- CuAl2 (copper dialuminide) [I4/mcm], C16 phase, pure shear stress on the (011) plane in the [11-1] direction: PBEsol Cauchy shear stress at 21% shear strain 8.35 GPa, Cauchy shear stress at 22.8% shear strain 8.47 GPa, Cauchy shear stress at 24.5% shear strain 8.36 GPa, Cauchy shear stress at 25.4% shear strain 8.12 GPa, Cauchy shear stress at 26.2% shear strain 7.81 GPa, Cauchy shear stress at 28% shear strain 6.97 GPa
- BAs (boron arsenide) [F-43m], shear plane (001), shear direction [100], remaining stresses zero: r2SCAN Cauchy shear stress at 38.5% shear strain 37.9 GPa, Cauchy shear stress at 40.2% shear strain 37.4 GPa, Cauchy shear stress at 42% shear strain 35.9 GPa
- SnCo [P6/mmm], CoSn-type, (0001)[-12-10] shear, other stress components relaxed: r2SCAN (remark: run without spin, though a magnetic state lies lower at the highest stress) Cauchy shear stress at 21% shear strain 12.1 GPa, Cauchy shear stress at 24.5% shear strain 12.5 GPa, Cauchy shear stress at 28% shear strain 12.6 GPa, Cauchy shear stress at 31.5% shear strain 12.4 GPa, Cauchy shear stress at 35% shear strain 12.1 GPa
- Pt2Si (diplatinum silicide) [I4/mmm], shear plane (010), shear direction [100], remaining stresses zero: PBEsol Cauchy shear stress at 1.4% shear strain 2.37 GPa, Cauchy shear stress at 2.4% shear strain 4.15 GPa, Cauchy shear stress at 3% shear strain 5.05 GPa, Cauchy shear stress at 3.5% shear strain 5.90 GPa, Cauchy shear stress at 3.9% shear strain 6.49 GPa
- Ru (ruthenium metal) [Fm-3m], shear plane (001), shear direction [100], remaining stresses zero: r2SCAN (remark: past the first instability in r2SCAN) Cauchy shear stress at 7% shear strain 17.7 GPa, Cauchy shear stress at 10.5% shear strain 25.3 GPa, Cauchy shear stress at 14% shear strain 31.4 GPa, Cauchy shear stress at 17.5% shear strain 35.9 GPa, Cauchy shear stress at 21% shear strain 38.2 GPa, Cauchy shear stress at 21.9% shear strain 38.3 GPa
- Sn5Cu6 [C2/c], η′-phase structure, axes b < c < a, β = 98°, in shear on (110) along [1-10], other stresses relaxed: RPBE Cauchy shear stress at 19.2% shear strain 4.07 GPa, Cauchy shear stress at 21% shear strain 3.80 GPa
- Co [P63/mmc], in shear on (11-20) along [0001], other stresses relaxed: PBEsol Cauchy shear stress at 1.4% shear strain 1.58 GPa, Cauchy shear stress at 3.5% shear strain 3.90 GPa, Cauchy shear stress at 7% shear strain 7.37 GPa, Cauchy shear stress at 10.5% shear strain 10.0 GPa
- CoFe (equiatomic iron-cobalt) [Pm-3m], shear plane (110), shear direction [001], remaining stresses zero: r2SCAN (remark: past the first instability in PBEsol) Cauchy shear stress at 21% shear strain 21.1 GPa, Cauchy shear stress at 24.5% shear strain 21.5 GPa, Cauchy shear stress at 28% shear strain 21.2 GPa, Cauchy shear stress at 31.5% shear strain 20.3 GPa
- PtAl2 (platinum dialuminide) [Fm-3m], fluorite structure, hydrostatically compressed to 4 GPa then sheared on (001) along [110], all other stresses relaxed, zero strain and stress at the pressurized state: PBEsol Cauchy shear stress at 1.4% shear strain 0.68 GPa, Cauchy shear stress at 3.5% shear strain 1.59 GPa, Cauchy shear stress at 7% shear strain 3.21 GPa
- GaAs (gallium(III) arsenide) [F-43m], shear plane (111), shear direction [1-10], remaining stresses zero: PBEsol Cauchy shear stress at 21% shear strain 5.64 GPa, Cauchy shear stress at 24.5% shear strain 5.84 GPa, Cauchy shear stress at 28% shear strain 5.85 GPa, Cauchy shear stress at 31.5% shear strain 5.68 GPa
- BeTe [F-43m], in shear on (111) along [1-10], other stresses relaxed: r2SCAN Cauchy shear stress at 38.5% shear strain 7.88 GPa, Cauchy shear stress at 40.2% shear strain 7.61 GPa
- LiF [Fm-3m], in shear on (001) along [110], other stresses relaxed: r2SCAN Cauchy shear stress at 21% shear strain 10.5 GPa, Cauchy shear stress at 23.3% shear strain 10.6 GPa, Cauchy shear stress at 24.5% shear strain 10.6 GPa, Cauchy shear stress at 26.2% shear strain 10.4 GPa, Cauchy shear stress at 28% shear strain 10.0 GPa